Calculated properties

formula	space group	case	method	remark	result
gaseous MoCpMe(CO)⁺	-	doublet, cation of: carbonyl(cyclopentadienyl)(methyl)molybdenum	ωB97X-D3(BJ)	-	q_Hirshfeld(Mo) 0.59 e; Cp ligand charge (Hirshfeld) 0.27 e; methyl ligand Hirshfeld charge q(Me) 0.07 e; net Hirshfeld charge on coordinated CO 0.06 e; Hirshfeld Nα − Nβ for the Mo atom 0.88; cyclopentadienyl ligand spin population from Hirshfeld analysis 0.09
amorphous Si2N2O (1.7 NH2/nm², 3.4 OH/nm², 3.4 NH/nm²)	-	reaction GeH4 → GeH3* + H* (with the H going to the surface's N or O, opening one of the surface's Si-N bonds), 1.18 nm² supercell	optB88-vdW//r2SCAN+rVV10	r2SCAN+rVV10 missed its lab check on barriers; an unconfirmed saddle; its edge-sharing tetrahedra may be unusually reactive; one patch of a glass that a learned potential made; the slab has a lower form	reaction barrier from the adsorbed state 1.72 eV; apparent barrier (transition state vs. separated reactants) 1.39 eV
a-In-Zn-O (cation ratio In:Zn = 1:1)	-	metal with a share of the trapped electrons at an O vacancy (charge 0)	LAK ΔSCF on r2SCAN geometries	not checked against measurements; a learned potential made the glass; some sites may ionize in a larger cell; some sites aren't minima in HSE06; some sites include a lasting rearrangement of the glass	In 3d ⟨ΔEb⟩ over the 4 sites with bonds to 5 O (zero at the mean In binding energy of the film without defects) -0.20 eV; mean shift in Zn 2p core-electron binding energy (ΔCEBE) across 8 sites where the atom is zinc, measured from that element's average in the defect-free film 0.10 eV; minimum Zn 2p core-level binding-energy shift over 8 Zn sites (relative to the Zn mean in the defect-free film) -0.26 eV; highest Zn 2p core-level shift among 8 Zn sites, relative to the mean Zn 2p binding energy of the defect-free film 0.45 eV; dispersion (1 s.d.) of zinc 2p core-level shifts among the 8 such sites occupied by zinc 0.25 eV
a-Ga-Zn-O (cation ratio Ga:Zn = 1:2)	-	Zn atom (neighbours O at 1.88, 1.92 and 2.05 Å; nearest metal Zn at 2.66 Å; 2.2 Å from the defect) at an O vacancy (charge +1; the missing O was bonded to 1 Ga and 2 Zn; nearest metals Ga at 1.9 Å, Zn at 2.2 Å, Zn at 2.3 Å, Zn at 3.3 Å and Zn at 3.4 Å)	LAK on r2SCAN geometries	not checked against measurements; a learned potential made the glass; the isotropic part lacks core polarization; this form is never the stable one in HSE06	isotropic ⁶⁷Zn hyperfine coupling constant 12.7 MHz; smallest-magnitude principal value of the ⁶⁷Zn hyperfine tensor 8.8 MHz; intermediate-magnitude principal value of the ⁶⁷Zn hyperfine tensor 11.6 MHz; largest-magnitude principal component of the zinc-67 hyperfine interaction 17.7 MHz
amorphous InGaZnO4 of low density (5.53 g/cm³)	-	O atom (bonded to 1 In, 1 Ga and 2 Zn; 3.76 Å from the defect) at an O vacancy (charge 0; the missing O was bonded to 1 Ga and 2 Zn; nearest metals Ga at 1.4 Å, Zn at 1.8 Å, Ga at 2.9 Å, Zn at 3.1 Å and Ga at 3.8 Å)	DFT-r2SCAN	not checked against measurements; a learned potential made the glass; with the core hole its sign may differ	initial-state ΔBE(O 1s) vs. the O mean in the defect-free film 0.20 eV; change in the atom's initial-state O 1s binding energy on introducing the defect 0.18 eV
Ni (nickel)	Fm-3m, cubic	F at a vacancy trap site, ferromagnetic, F with 9 Ni neighbors	RPBE	not checked against measurements	binding energy of interstitial fluorine to the vacancy excluding ZPE (positive for attraction) 2.42 eV; Eb of interstitial F to the vacancy (with ZPE, Eb > 0 for attraction) 2.47 eV
amorphous Si3N4, surface groups: 4.3 NH2/nm² + 4.3 NH/nm²	-	tetrakis(dimethylamido)hafnium adsorbed on a full inhibitor layer of 2,2,6,6-tetramethyl-3,5-heptanedione (enol) (bound by Hthd + NH2* → C11H19O2* + NH3; 1.7 per nm²), 1.16 nm² supercell	transition-state theory on optB88-vdW//r2SCAN+rVV10	not checked against measurements; one patch of a glass that a learned potential made; the slab has a lower form; with estimated vibrations	log10 of the molecular desorption rate constant in s⁻¹ at 150 °C 9.4; log10 of the molecular desorption rate constant in s⁻¹ at 250 °C 11.2; log10 of the molecular desorption rate constant in s⁻¹ at 350 °C 12.5
Si (elemental silicon)	Fd-3m, cubic	Si primary knock-on atom (PKA), 144-atom simulation box at 0 K, one trajectory at recoil energy 22.6 eV, 4 bonded Si neighbours, knock-on along [-1 0.19 0] at 47° to the direction towards one of them, Si atom 4.3 Å forward along the recoil axis and 1.5 Å off it	r2SCAN molecular dynamics	-	kinetic energy of the primary knock-on atom at 36.92 fs 5.08 eV; kinetic energy of the primary knock-on atom at 56.41 fs 0.21 eV; kinetic energy of the primary knock-on atom at 82.99 fs 0.15 eV